DFT results

| Crystal | Space group | System | Functional | Remark | Result |
|---|---|---|---|---|---|
| Cu2Al3 | P-3m1 | (0001) surface, 15.2 Å film | DFT (PBE) | - | work function 4.29 eV |
| ZrMoTe$_8$ | #89 | (100) slab, 19.4 Å film | DFT (PBEsol) | - | E$_{surf}$ 0.25 J/m2 |
| Ag$_2$Al$_5$ | #166 | - | SevenNet-0 (machine-learned potential) | without LO-TO splitting | ω$_{max}$(Γ) 290 cm-1 |
| WMo$_3$S$_8$ | #187 | rhenium-on-molybdenum substitution (Re$_{Mo}$) (site 2 of 2), 8.33% Re | PBE+D3(BJ) | doubtful | net magnetic moment of the simulation cell (spin only) 0.500 μ_B; maximum site-projected spin moment 0.159 μ_B |